Computed values

PET-OMat-S (machine-learned potential) run on Ru2CoNiAl4 [#99] finished: shear modulus (VRH average) = 95.56 GPa, E_Hill = 242.7 GPa, elastic stiffness constant C11 = 257.5 GPa, elastic stiffness constant C12 = 135.5 GPa, elastic stiffness constant C13 = 125.3 GPa, elastic stiffness constant C33 = 297.2 GPa
MACE-MPA-0 (machine-learned potential) run on ilmenite LN finished: shear modulus (VRH average) = 30.88 GPa, E_Hill = 81.44 GPa, elastic stiffness constant C11 = 170.2 GPa, elastic stiffness constant C12 = 72.05 GPa, elastic stiffness constant C13 = 20.64 GPa, elastic stiffness constant C33 = 127.9 GPa [expt.: LiNbO3 (R3c): Young's modulus 170 GPa; LiNbO3 (trigonal, R3c): shear modulus 66.2 GPa (single crystal, 293 K, Hill average of single-crystal constants, adiabatic, resonance)]